DFT results

[HSEsol] CsAlSe2(001) surface (space group C2/c), 5.5 Å slab: E_vac − E_VBM = 5.47 eV
[BEEF-vdW] Ca2AgAuAs2, (11-20)-oriented slab, roughly 9 angstroms thick: E_vac − E_VBM = 4.27 eV
[DFT (r2SCAN)] ZnInNO(010) surface (space group Pmc21), 5.8 Å slab (remark: doubtful: the cells may differ in a second way, such as a distortion that only some of them made, so their differences needn't come from the stated change): E_vac − E_VBM = 5.42 eV
[DFT (PBEsol)] Al6TeSe5, two-dimensional structure: E_vac − E_VBM = 5.12 eV